Calculated properties

revTPSS run on ilmenite-type TiZnO3, -0.5% uniaxial strain along [0001] (remark: doubtful) finished: hole effective mass (harmonic mean over directions) = 1.407 m_e